First-principles data

Zr2TaSi2 (space group P4/mbm, tetragonal); r2SCAN meta-GGA; volume per atom: 18 Å3/atom